Calculations on rhombohedral lithium orthotellurate (#148) with GGA-PBE yield a m$_{e}$* of 0.75 m_e.
With PBE+D3(BJ), we obtain for AuIn (R-3m) an E$_{f}$ of -0.1 eV atom⁻¹. Experiment gives AuIn (phase not stated) a formation enthalpy of -10.8 kcal/mol, or -0.234 eV/atom (298.15 K).
Calculations on monoclinic TaNb$_{2}$VO$_{10}$ (#6) (pressurized to 6 GPa) with LDA yield a m$_{e}$* of 1.11 m_e.
Calculations on tetragonal CoPtCu (#107) with MACE-MPA-0 (machine-learned potential) yield a single-crystal elastic constant C44 of 104.0 GPa, a Poisson's ratio from the Hill-averaged bulk and shear moduli of 0.306, a v$_{L}$ (polycrystal) of 4.563 km s⁻¹, a polycrystalline shear wave velocity of 2.414 km s⁻¹ and an elastic Debye temperature θ$_{D}$ of 340.7 K.
With r²SCAN, we obtain for tetragonal RuCoSi$_{4}$ (#123) a volume per atom of 14 Å³ per atom.
With GGA-PBEsol, we obtain for BaSrHf2O6 (P4/mmm) an E$_{f}$ of -3.4 eV atom⁻¹.
With revPBE, we obtain for hexagonal Au$_{2}$AlSn (#187) (-0.75% uniaxial deformation along [0001]) a lowest zone-centre optic mode frequency (negative when imaginary) of 44.86 cm-1.
With GGA-PBEsol, we obtain for monoclinic Nb$_{2}$TiVSe$_{8}$ (#12) (biaxial ε$_{∥}$ = -0.75%, (001) plane) a maximum distance from Se to its first-shell neighbors of 2.572 Å and a strain along the (001) plane normal of 0.385 %.
Calculations on orthorhombic KNa$_{2}$Co$_{2}$O$_{4}$ (#43) with PBE+U yield an E$_{f}$ of -1.5 eV atom⁻¹.
With PET-OMat-S (machine-learned potential), we obtain for cubic potassium tantalum oxide (-1.5% uniaxial deformation along [111]) a strain energy per atom of 2.271 meV atom⁻¹ and a longitudinal stress in uniaxial tension (+) or compression (−) of -3.737 GPa.
With GFN1-xTB (tight binding), we obtain for GeSi3 (P-4m2) a volume per atom of 23 Å³ per atom.
With GGA-PBEsol, we obtain for cubic Mn$_{6}$FeNi (#200) (remark: doubtful: the average over energy may be far from the value at the Fermi level itself, and can even change the other way) a N(E) within ~0.2 eV of E$_{F}$ of 1.441 states/eV per atom.
Calculations on trigonal NbWTa$_{2}$S$_{3}$Te$_{3}$Se$_{2}$ (#156) (biaxial ε$_{∥}$ = -2%, (0001) plane) with rVV10 yield a N(E) within ~0.4 eV of E$_{F}$ of 0.671 states/eV per atom, a strain energy per atom of 10.41 meV atom⁻¹ and a half-trace of the in-plane stress tensor (compression negative) of -3.553 GPa.
With MACE-MPA-0 (machine-learned potential), we obtain for monoclinic La$_{2}$ScInO$_{6}$ (#14) (biaxial ε$_{∥}$ = +2.4%, (001) plane) a volume per atom of 14 Å³ per atom.
With revTPSS, we obtain for tetragonal AgLi$_{3}$H$_{8}$N$_{4}$ (#82) (biaxial ε$_{∥}$ = -1.5%, (001) plane) (remark: doubtful) a direction-averaged hole mass m$_{h}$ (harmonic mean) of 2.529 m_e.
With GFN1-xTB (tight binding), we obtain for hexagonal WZrS$_{4}$ (#187) (remark: doubtful: it relaxed to a cell whose proportions differ from the given one's by over 8%; without LO-TO splitting) a highest Γ-point phonon frequency of 392 cm-1.
With r²SCAN+D3(BJ), we obtain for tetragonal LuOBiS$_{2}$ (#129) an E$_{f}$ of -1.9 eV atom⁻¹.
Calculations on orthorhombic zinc manganese oxide (#74) (biaxial ε$_{∥}$ = +0.5%, (001) plane) with LDA yield a highest spin magnetic moment among all atomic sites of 4.482 Bohr magnetons.
Calculations on trigonal ordered In$_{0.5}$Ga$_{0.5}$N (#156) with GGA-PBEsol yield a volume per atom of 13 Å³ per atom.
With GGA-PBEsol, we obtain for tetragonal Mg$_{2}$SnCdO$_{4}$ (#107) a m$_{e}$* of 0.28 m_e.
Calculations on tetragonal MnZnO$_{2}$ (#141) with MACE-MPA-0 (machine-learned potential) yield a single-crystal elastic constant C44 of 79.86 GPa.
With TPSS, we obtain for SiC (P63/mmc) (remark: doubtful: it includes the strain energy of another functional's geometry) a relative energy vs. the R3m polymorph of 750.8 meV atom⁻¹.
Calculations on orthorhombic CsLuTi$_{2}$O$_{6}$ (#38) (pressurized to 3 GPa) with AM05 yield a calculated band gap of 2.3 eV.
Calculations on trigonal Pb$_{4}$C$_{3}$Ge (#156) with LDA (remark: doubtful: it includes the strain energy of another functional's geometry) yield an E$_{f}$ of 1.3 eV atom⁻¹.
With GGA-PBEsol, we obtain for Ta4MoWCo2 (P4/mmm) (+2.25% biaxial strain in the (110) plane) a N(E) within ~0.2 eV of E$_{F}$ of 0.671 states/eV per atom, a spin polarization near E$_{F}$ of 42.56 % and a highest spin magnetic moment among all atomic sites of 1.014 Bohr magnetons.
With GGA-PBE, we obtain for orthorhombic ZrSiH$_{3}$ (#63) a N(E) within ~0.2 eV of E$_{F}$ of 0.165 states/eV per atom.
Calculations on monoclinic Ge$_{7}$Si$_{5}$ (#8) (biaxial ε$_{∥}$ = -2.4%, (001) plane) with HSE06@PBE yield a calculated E$_{g}$ (direct) of 1.028 eV.
Calculations on YLuO3 (P3m1) (+1.2% biaxial strain in the (0001) plane) with GGA-PBE yield a lowest zone-centre optic mode frequency (negative when imaginary) of 116.0 cm-1, an ε$_{∞}$ (isotropic average) of 4.373, a mean long-wavelength refractive index of 2.091 and a Δn (n$_{e}$ − n$_{o}$) of -0.031.
With PET-MAD-S 1.6 (machine-learned potential), we obtain for Sr2TiNbO6 (Fm-3m) (+1.5% uniaxial strain along [110], other dimensions held) a strain energy per atom of 2.644 meV atom⁻¹ and a longitudinal stress in uniaxial tension (+) or compression (−) of 4.412 GPa.
With GGA-PBE, we obtain for trigonal YGe$_{2}$SbTe$_{5}$ (#156) a direction-averaged hole mass m$_{h}$ (harmonic mean) of 0.165 m_e.
Calculations on rhombohedral SbFeNi$_{2}$O$_{6}$ (#146) with PET-OMat-S (machine-learned potential) yield a single-crystal elastic constant C44 of 75.28 GPa.
With HSE06, we obtain for rhombohedral ordered GeZr$_{0.5}$Ti$_{0.5}$O$_{3}$ (#160) a calculated E$_{g}$ (direct) of 3.785 eV.